Calculations on the second transition state of OH⁻-induced Si-N bond cleavage, with N(CH₃)₄⁺ present, in the SiCN cluster model Si(CH₃)₃-NHSiH₃ in aqueous solution (3 further explicit waters, etchant at 1 mol/L, its parts already together, associative path; at this point: Si-N breaks and H transfer) with ωB97M-V/SMD//B3LYP-D4 yield a Si-N Wiberg bond order (bond to the leaving group) of 0.36, an intrinsic atomic orbital partial charge on the central silicon atom of 1.48 e and an IAO charge on the leaving N of -1.07 e.
With ωB97M-V/SMD//B3LYP-D4, we obtain for the fourth intermediate in the aqueous cleavage of the Si-N bond of Si(NH2)F2-N(SiH3)2 (a cluster model of silicon nitride) by H2F3⁻ (3 further explicit waters, etchant at 1 mol/L, associative path; at this point: adduct) a Si-N Wiberg bond order (bond to the leaving group) of 0.43, an intrinsic atomic orbital partial charge on the central silicon atom of 1.95 e and an IAO charge on the leaving N of -1.10 e.
Calculations on the earliest transition state on the aqueous acid-hydrolysis path with H₃O⁺ for the Si-N bond of the silicon nitride cluster SiF₃-NHSi(NH₂)₃ (3 further explicit waters, etchant at 1 mol/L, associative path; at this point: Si-O forms) with ωB97M-V/SMD//B3LYP-D4 yield a Si-N Wiberg bond order (bond to the leaving group) of 0.82, an intrinsic atomic orbital partial charge on the central silicon atom of 2.08 e, an IAO charge on the leaving N of -1.22 e and a Si-O Wiberg bond order (forming bond) of 0.05.
Calculations on the fifth transition state in the aqueous cleavage of the Si-N bond of Si(NHSiH3)(NH2)2-NH2 (a cluster model of silicon nitride) by HF with HCl (3 further explicit waters, etchant at 1 mol/L, its parts already together, associative path; at this point: Si-N breaks) with ωB97M-V/SMD//B3LYP-D4 yield a Si-N Wiberg bond order (bond to the leaving group) of 0.07, an intrinsic atomic orbital partial charge on the central silicon atom of 1.85 e and an IAO charge on the leaving N of -0.87 e.
Calculations on the fifth transition state in the aqueous cleavage of the Si-N bond of SiF3-NHSi(CH3)3 (a cluster model of SiCN) by water (helped by H3PO4) (3 further explicit waters, etchant at 1 mol/L, associative path; at this point: Si-N breaks) with ωB97M-V/SMD//B3LYP-D4 yield a Si-N Wiberg bond order (bond to the leaving group) of 0.07, an intrinsic atomic orbital partial charge on the central silicon atom of 2.10 e and an IAO charge on the leaving N of -1.00 e.
Calculations on the first saddle point for aqueous H₃PO₄/H₃O⁺ cleavage of the Si-N bond of Si(NHSiH₃)₂(NH₂)-NHSiH₃, a cluster model of SiN_x, with H₃PO₄ as the etchant (3 further explicit waters, etchant at 1 mol/L, its parts already together, associative path; at this point: Si-O forms) with ωB97M-V/SMD//B3LYP-D4 yield a Si-N Wiberg bond order (bond to the leaving group) of 0.83, an intrinsic atomic orbital partial charge on the central silicon atom of 1.72 e, an IAO charge on the leaving N of -1.16 e and a Si-O Wiberg bond order (forming bond) of 0.18.
With ωB97M-V/SMD//B3LYP-D4, we obtain for the initial intermediate in the rupture of the Si-N bond of Si(NH₂)₂F-NHSiH₃, a molecular model of silicon nitride, by the OH⁻ anion in water (6 further explicit waters, etchant at 1 mol/L, associative path; at this point: adduct) a Si-N Wiberg bond order (bond to the leaving group) of 0.73, an intrinsic atomic orbital partial charge on the central silicon atom of 1.77 e, an IAO charge on the leaving N of -1.18 e and a Si-O WBO (newly formed bond) of 0.52.
With ωB97M-V/SMD//B3LYP-D4, we obtain for Si(NH₂)₃-NH₂ (silicon nitride cluster model) + NH₃ in water at the first intermediate of Si-N cleavage (3 further explicit waters, etchant at 1 mol/L, associative path; at this point: adduct) a Si-N Wiberg bond order (bond to the leaving group) of 0.72, an intrinsic atomic orbital partial charge on the central silicon atom of 1.68 e and an IAO charge on the leaving N of -1.00 e.